DFT (r2SCAN) run on In5Ga2As7 (space group R3m), Ge substituting for Ga (site 1 of 2), 16.7% Ge finished: lattice constant a = 4.250 Å, lattice constant c = 72.62 Å, change in volume per atom = 0.657 %
DFT (r2SCAN) run on LaZrPd6 (space group P4/mmm) finished: lattice constant a = 4.097 Å, lattice constant c = 8.207 Å